formula & symmetry & system & functional & remark & result \\
\hline
rhombohedral BiFeO$_{3}$ & R3c, no. 161 & selenium substituting for iron (SeFe), site fraction 1/8 & r²SCAN+rVV10 & - & net spin moment of the cell 5.904 μB; largest spin moment on one atom 3.903 μB \\
Hf$_{3}$SiO$_{8}$ & P$\bar{4}$3m, no. 215 & bismuth substituting for silicon (BiSi), site fraction 1/4 & DFT-PBEsol & - & net spin moment of the cell 1 μB; largest spin moment on one atom 0.159 μB \\
cinnabar (HgS) & - & rhenium substituting for mercury (ReHg), site fraction 1/12 & r²SCAN+rVV10 & - & net spin moment of the cell 1 μB; largest spin moment on one atom 0.728 μB \\
ZnS & P3m1, no. 156 & tin substituting for sulfur (SnS) (site 8 of 8), site fraction 1/24 & r²SCAN+D3(BJ) & - & net spin moment of the cell 2 μB; largest spin moment on one atom 0.371 μB \\
UPt$_{2}$Si$_{2}$ & Fmmm, no. 69 & lutetium substituting for uranium (LuU), site fraction 1/6 & DFT-PBEsol & doubtful: the moment doesn't fit the electron count, so bands are partly filled on this k-mesh & net spin moment of the cell 2.702 μB; largest spin moment on one atom 1.969 μB \\
CaMgSbI & - & Bi substituting for Ca in a sheet, 1 in 8 & HLE17 & doubtful: the moment doesn't fit the electron count, so bands are partly filled on this k-mesh & net spin moment of the cell 0.778 μB; largest spin moment on one atom 0.296 μB \\
KAlC$_{2}$O$_{6}$ & R$\bar{3}$, no. 148 & neutral missing aluminum atom (VAl), simulation box of 40 atoms & DFT (LDA) & - & net spin moment of the cell 3 μB; largest spin moment on one atom 0.322 μB \\
CdZn$_{4}$Te$_{5}$ & Cm, no. 8 & neutral missing zinc atom (VZn) (site 4 of 4), simulation box of 30 atoms & DFT-PBEsol & doubtful & net spin moment of the cell 0.426 μB; largest spin moment on one atom 0.040 μB \\
zinc-blende HgSe & F$\bar{4}$3m, no. 216 & manganese substituting for mercury (MnHg), site fraction 1/16 & DFT-r2SCAN & - & net spin moment of the cell 4.926 μB; largest spin moment on one atom 4.407 μB \\
RbNaMg$_{2}$Bi$_{2}$ & P4mm, no. 99 & neutral missing magnesium atom (VMg), simulation box of 24 atoms & r²SCAN+D3(BJ)-ATM & doubtful: the moment doesn't fit the electron count, so bands are partly filled on this k-mesh & net spin moment of the cell 0.646 μB; largest spin moment on one atom 0.128 μB \\
Ga$_{2}$AlBN$_{4}$ & P$\bar{4}$2m, no. 111 & neutral missing nitrogen atom (VN), simulation box of 32 atoms & AK13 & - & net spin moment of the cell 1 μB; largest spin moment on one atom 0.324 μB \\
MnGe$_{2}$Cl$_{6}$ & C2/m, no. 12 & neutral missing chlorine atom (VCl) (1-fold site), simulation box of 27 atoms & rev-vdW-DF2 & - & net spin moment of the cell 14 μB; largest spin moment on one atom 4.241 μB \\
CsAuZnSe$_{2}$ & C2/m, no. 12 & neutral missing cesium atom (VCs), simulation box of 30 atoms & DFT-PBEsol & doubtful & net spin moment of the cell 0.183 μB; largest spin moment on one atom 0.019 μB \\
Cd2GeSiP4 & I-4 & Sn substituting for P, 1 in 20 & DFT-PBEsol & doubtful: the moment doesn't fit the electron count, so bands are partly filled on this k-mesh & net spin moment of the cell 0.749 μB; largest spin moment on one atom 0.113 μB \\
Mg2CdHgTe4 & P3m1 & Bi substituting for Hg, 1 in 4 & DFT (LDA) & doubtful: the moment doesn't fit the electron count, so bands are partly filled on this k-mesh & net spin moment of the cell 0.672 μB; largest spin moment on one atom 0.238 μB \\
V2O5 & P21/c & N substituting for O (site 3 of 3), 10% N & MVS & - & net spin moment of the cell 0.997 μB; largest spin moment on one atom 0.589 μB \\
TaSnS$_{4}$ & P2$_{1}$/m, no. 11 & vanadium substituting for tantalum, site fraction 1/4 & HISS & - & net spin moment of the cell 2 μB; largest spin moment on one atom 2.295 μB \\
Li$_{2}$PdTeO$_{6}$ & R3, no. 146 & bromine substituting for tellurium (BrTe), site fraction 1/4 & DFT (LDA) & - & net spin moment of the cell 0.999 μB; largest spin moment on one atom 0.155 μB \\
Sr$_{3}$CoPtO$_{6}$ & R$\bar{3}$c, no. 167 & gallium substituting for platinum (GaPt), site fraction 1/4 & r²SCAN+rVV10 & - & net spin moment of the cell 13 μB; largest spin moment on one atom 2.726 μB \\
RbGaCr2O8 & C2/m & Nb substituting for Cr, 1 in 6 & DFT-r2SCAN & - & net spin moment of the cell 1 μB; largest spin moment on one atom 0.720 μB \\
1T-HfSe2 & P-3m1 & Re substituting for Hf, 1 in 18 & PBEsol+SOC & doubtful & net spin moment of the cell 0.002 μB; largest spin moment on one atom 0.004 μB \\
Cs$_{2}$ScAgF$_{6}$ & Fm$\bar{3}$m, no. 225 & neutral silver self-interstitial (Ag$_{i}$), simulation box of 40 atoms & MS0 & - & net spin moment of the cell 1 μB; largest spin moment on one atom 0.224 μB \\
beta-MgMoO$_{4}$ & - & gallium substituting for magnesium (GaMg) (site 2 of 2), 25% Ga doping & GAM & - & net spin moment of the cell 1 μB; largest spin moment on one atom 0.265 μB \\
trigonal SbI$_{3}$ & - & tellurium substituting for iodine (TeI), site fraction 1/24 & rev-vdW-DF2 & - & net spin moment of the cell 0.998 μB; largest spin moment on one atom 0.323 μB \\
FeSi$_{2}$ & P4/mmm, no. 123 & cobalt substituting for iron (CoFe), 12.5% Co doping & DFT-PBEsol & doubtful & net spin moment of the cell 0.741 μB \\
Ba2In2O5 & Pmm2 & Cd substituting for In (6-fold site), 12.5% Cd & DFT-r2SCAN & doubtful & net spin moment of the cell 0.111 μB; largest spin moment on one atom 0.017 μB \\
HfZr3S6Se2 & P1 & neutral S vacancy (site 3 of 6), 24-atom cell & r²SCAN+D3(BJ) & doubtful: the moment doesn't fit the electron count, so bands are partly filled on this k-mesh & net spin moment of the cell 1.727 μB; largest spin moment on one atom 0.274 μB \\
RbNaMg$_{2}$P$_{2}$ & P4mm, no. 99 & barium substituting for rubidium (BaRb), site fraction 1/8 & DFT (LDA) & doubtful & net spin moment of the cell 0.000 μB; largest spin moment on one atom 0.000 μB \\
YWN$_{3}$ & R3c, no. 161 & neutral missing yttrium atom (VY), simulation box of 40 atoms & DFT-PBEsol & doubtful: the moment doesn't fit the electron count, so bands are partly filled on this k-mesh & net spin moment of the cell 1.515 μB; largest spin moment on one atom 0.098 μB \\
ScAlO$_{3}$ perovskite & - & lead substituting for scandium (PbSc), site fraction 1/8 & r²SCAN+rVV10 & - & net spin moment of the cell 1 μB; largest spin moment on one atom 0.205 μB \\
Na$_{2}$CaPbCl$_{6}$ & R3, no. 146 & sulfur substituting for chlorine (SCl) (site 2 of 2), site fraction 1/18 & DFT-PBEsol & - & net spin moment of the cell 1 μB; largest spin moment on one atom 0.449 μB \\
In$_{2}$AlP$_{2}$As & Cm, no. 8 & neutral missing aluminum atom (VAl) (next to 1 As and 3 P), simulation box of 36 atoms & DFT (LDA) & doubtful & net spin moment of the cell 0.496 μB; largest spin moment on one atom 0.051 μB \\